{"formula": "Ti diffusion along the coincidence interface of Cu(111) with Ti-terminated TiN(111)", "case": "matched at 4:3 surface cells, rotated by 30°, TiN strained by -2.4% and -2.4%", "xc": "RPBE", "remark": "the same calculation in r2SCAN missed its lab check; an idealized interface", "segregation energy relative to the most stable site in bulk Cu (negative = favourable) [eV]": -0.21}
{"formula": "the reaction Al(hfac)Cl* → AlCl* + hfac* on Al/Cu-terminated η2-CuAl(001) (axes b < c < a)", "case": "hfac: hexafluoroacetylacetonate", "xc": "optB88-vdW//rev-vdW-DF2", "remark": "the same calculation in rev-vdW-DF2 missed its lab check; the saddle has no imaginary mode on a rigid slab; the barrier may be too low, as DFT didn't follow the whole path", "activation energy (E_a) relative to the adsorbed reactant state [eV]": 1.68}
{"formula": "H₃O⁺-assisted cleavage of the Hf–N bond in HfF₃-NHHf(OH)₃ (a model cluster for the oxidized hafnium nitride surface) by HF in water", "case": "3 further explicit waters, etchant at 1 mol/L, its parts already together, a path on which the metal first binds the new group", "xc": "PBE0-D3(BJ)/SMD//B3LYP-D4", "remark": "this method missed its lab check; the change with temperature is unreliable; the metal has fewer neighbors than in many solids, so may react far more easily than its film; the metal may hold too few waters; ωB97M-V's barriers on metals are below measured ones; forms with a further bridge, which can be much lower, were left out", "log10(k_Eyring/s⁻¹) per bond at 80 °C with 1 mol/L pre-associated etchant": 4.9}
{"formula": "amorphous ternary oxide containing gallium and zinc in a mole ratio of 1 to 2", "case": "O vacancy holding one H (charge 0; as H on metal; the missing O was bonded to 1 Ga and 3 Zn; nearest metals Ga at 1.7 Å, Zn at 2.0 Å, Zn at 2.8 Å, Zn at 3.1 Å and Ga at 3.5 Å)", "xc": "r2SCAN", "remark": "not checked against measurements; a learned potential made the glass; the structure isn't a minimum in HSE06; it may ionize in a larger cell; this form is never the stable one in HSE06", "standard deviation of the complete electron paramagnetic resonance line shape from hyperfine coupling to indium, gallium and hydrogen nuclei [mT]": 4.6, "rms EPR linewidth ΔB_rms (whole pattern, In, Ga and H hyperfine structure, top-contributing nucleus left out) [mT]": 3.6, "normalized participation ratio of the spin density (~160-atom cell)": 0.040}
{"formula": "Ir(Me-amd)(CO)2 adsorbed on Ir(111) precovered with 6.2 CH3 per nm²", "case": "1.61 nm² cell, Me-amd: N,N'-dimethylacetamidinate", "xc": "optB88-vdW//rev-vdW-DF2", "remark": "a rough estimate, and no saddle", "energy barrier for the molecule to penetrate the adlayer, relative to the gas phase [eV]": 0.42}
{"formula": "amorphous In-Ga oxide (In:Ga = 1:1)", "case": "O atom (bonded to 2 In and 2 Ga; to 1 In and 2 Ga without the defect; 3.36 Å from the defect) at an O vacancy (charge +2; the missing O was bonded to 2 In and 1 Ga; nearest metals In at 2.1 Å, In at 2.7 Å, Ga at 3.0 Å, Ga at 3.0 Å and Ga at 3.2 Å)", "xc": "LAK on r2SCAN geometries", "remark": "such values missed their lab check; a learned potential made the glass; includes a lasting rearrangement of the glass; the sign means little, as η is near 1", "¹⁷O quadrupole coupling C_Q (eQV_zz/h) [MHz]": -2.50}
{"formula": "unmodified RuAl (110) surface", "case": "ordered monolayer of the phosphonic acid C12H24F3O3P (R-PO(OH)2 → RPO3H* + ½ H2, R = 12,12,12-trifluorododecyl)", "xc": "r2SCAN+rVV10 on rev-vdW-DF2 geometries", "remark": "not checked against measurements; r2SCAN+rVV10's magnetism here may be an artefact; a small difference, which magnifies errors", "differential reaction energy per molecule from 3.19 to 3.99 molecules/nm² (negative = favorable) [eV]": -2.7}
{"formula": "dissociation of adsorbed Rh(CH₂CHCH₂)₃ into adsorbed Rh(CH₂CHCH₂)₂(CH₂CHCH) and H on H-precovered Rh(211) (11.2 H atoms per nm²)", "case": "1.78 nm² cell", "xc": "optB88-vdW//rev-vdW-DF2", "remark": "the same calculation in rev-vdW-DF2 missed its lab check on clean surfaces' barriers; only an estimate, as no saddle converged", "activation energy (E_a) relative to the adsorbed reactant state [eV]": 0.23, "change in transition-state energy from the clean surface, with both energies relative to the gas [eV]": 1.64}
{"formula": "Ge-site vacancy close to the SiO₂/Si₀.₂₅Ge₀.₇₅(001) interface with relaxed Si₀.₂₅Ge₀.₇₅", "case": "2.1 Å into the Si0.25Ge0.75 from interface 2, at a site bonded to 2 Ge + 2 Si", "xc": "r2SCAN", "remark": "one site in one model; one charge is only metastable; not converged with the cell's size; the same calculation in HSE06 missed its lab check", "thermodynamic charge transition level ε(+1/0) referenced to the Si₀.₂₅Ge₀.₇₅ valence band maximum [eV]": -0.41}
{"formula": "the reaction Al(C2H5)(CH3)* → Al(C2H5)* + CH3* on Al-terminated D023-ZrAl3(110)", "xc": "harmonic transition-state theory on r2SCAN+rVV10//rev-vdW-DF2", "remark": "the same calculation in rev-vdW-DF2 missed its lab check on barriers", "log10 of the rate constant of the forward reaction in s⁻¹ at 200 °C": 12.4, "log10 of the rate constant of the forward reaction in s⁻¹ at 300 °C": 12.4, "log10 of the rate constant of the forward reaction in s⁻¹ at 400 °C": 12.3, "lg(k_rev/s⁻¹) at 300 °C, site-normalised, unit coverages": 10.3}
{"formula": "second saddle point for aqueous scission of the Si-C bond in Si(OH)₃-CH₃ by the HF₂⁻ anion (low-k SiCOH cluster model)", "case": "1 further explicit water, etchant at 1 mol/L, associative path; at this point: Si-C breaks and H transfer", "xc": "B3LYP-D4/C-PCM", "Si-C bond distance (bond to the leaving group) [angstrom]": 2.247, "imaginary frequency (absolute value) [1/cm]": 1037}
{"formula": "freestanding (-111)-oriented monoclinic ZrO₂ (P21/c) thin film with a thickness of 6 cation layers", "case": "bare, doped with 2 In for Zr and 1 O vacancy per 44 Å² cell, dopants in the second cation layer", "xc": "r2SCAN+rVV10", "remark": "this method missed its lab check; includes a move of the O vacancy to the surface", "E_seg of In from mid-film, negative = favorable [eV per In]": -0.339}
{"formula": "gaseous 1,4-C6H4(NH2)2", "case": "name: 1,4-diaminobenzene", "xc": "G0W0@ωB97X-D3(BJ)//ωB97X-D3(BJ)", "IE of occupied level 7, numbered from the top with degenerate levels merged [eV]": 13.2, "IE of occupied level 8, numbered from the top with degenerate levels merged [eV]": 14.2, "IE of occupied level 9, numbered from the top with degenerate levels merged [eV]": 14.8, "IE of occupied level 10, numbered from the top with degenerate levels merged [eV]": 16.4, "IE of occupied level 11, numbered from the top with degenerate levels merged [eV]": 16.4, "IE of occupied level 12, numbered from the top with degenerate levels merged [eV]": 17.2}
{"formula": "clean AlN(10-10) slab", "case": "Cl atom (in Cl3Si; bonded to Si; Cl-Si 2.07 Å; one of 2 alike) of the adsorbed product of the step Si2Cl6 → SiCl3* + SiCl3* (SiCl3 = trichlorosilyl), coverage 1.08 per nm²", "xc": "PBEsol ΔSCF on r2SCAN+rVV10 geometries", "remark": "its lab check passed, but had no case like this; the product may have lower forms", "Cl 2p3/2 binding energy (referenced to the vacuum level of the adsorbate-free surface, calibrated to one measured line) [eV]": 204.27}
{"formula": "amorphous Ga-Zn oxide (Ga:Zn = 2:1)", "case": "Ga atom (bonded to 4 O at 1.79 to 1.92 Å) (the higher in coupling of 2 such), defect-free, quenched sample 7", "xc": "HSE06 on r2SCAN geometries", "remark": "such values missed their lab check; a learned potential made the glass; the sign means little, as η is near 1", "NQCC C_Q for Ga-71 [MHz]": -21.0}
{"formula": "hydroxylated α-cristobalite SiO₂(101) with 4.9 single silanols per nm²", "case": "reaction O-AlMeCl* + OH → O-AlCl(OH)* + Me (ligand's substitution by a radical; following O-H* + AlMe2Cl → O-AlMeCl* + CH4; the grafted Al is bonded to one O and one OH of the surface), 1.63 nm² cell", "xc": "ωB97M-V//r2SCAN+rVV10 with a CCSD(T) cluster correction", "remark": "not checked against measurements; the surface has already gained unpaired spins", "adsorption energy before reaction (negative if bound) [eV]": -1.46}